Simulation summary

Crystal; Space group; Functional; Mean distance between the bismuth site and the 6 closest atoms [Å]
BiSc4Te4; C2/m, monoclinic; DFT-r2SCAN; 2.970